First-principles data

| Crystal | Space group | Theory | Formation energy [eV/atom] |
|---|---|---|---|
| Al6PtCuRu4 | C2/m | HSE06 hybrid DFT | -1.0 |
| ScSi2 | Cmcm | MS0 | -0.3 |
| Sn2Pb2Se2TeS | Cm | r2SCAN meta-GGA | -0.5 |
| SnAg5 | C2 | PET-OMAD-S (machine-learned potential) | 0.0 |